Ge1 O2 in Pnma, No. 62
functional: r2SCAN
computed VBM–CBM gap: 3.4 eV
observed: Ge1 O2 (rutile, P42/mnm): band gap 4.68 eV

Ir1 La1 Y1 Zn1 in F-43m, No. 216
functional: PBEsol
room-temperature resistivity: 30 uOhm cm